crystal; space group; case; theory; remark; isotropic ²⁷Al hyperfine coupling a [MHz]; axial ²⁷Al hyperfine coupling b (A∥ = a + 2b) [MHz]
wurtzite AlN; P63mc; B on Al's site next to interstitial N, charge +1, spin 1, about Cs symmetry, nucleus: Al with 4 N at 1.87 to 1.90 Å, 4.2 Å from the atom with the most spin, mean of 2 alike; HSE06 hybrid DFT; "the ground state is unsure; the isotropic part lacks core polarization"; 6.79; 0.87
α-Al2O3; R-3c; C on Al's site next to La on Al's site, charge 0, spin 1/2, about C1 symmetry, nucleus: Al with 6 O at 1.83 to 1.98 Å, 2.67 Å from the atom with the most spin; HSE06 hybrid DFT; the isotropic part lacks core polarization; 27.4; 2.21